First-principles data

Formula  Symmetry  Theory  Result
Mg3HfZr3  P63/m  DFT-r2SCAN  λ_dip (reflectance) 650 nm; dip reflectivity R_dip 54 %
Ca4LuO(BO3)3  Cm  DFT-r2SCAN  pressure derivative of the band gap 52.0 meV/GPa; calculated derivative of the band gap with respect to ln V -5.83 eV; calculated derivative of the smallest direct gap with respect to ln V -5.83 eV; bulk modulus under hydrostatic loading 112 GPa
SiSb2  Pbam  DFT-HSE06  calculated Eg 0.81 eV
BaMg6In2  P4/mmm  DFT-r2SCAN  optical reflectivity R at 450 nm 69 %; optical reflectivity R at 550 nm 69 %; optical reflectivity R at 633 nm 72 %; optical reflectivity R at 650 nm 72 %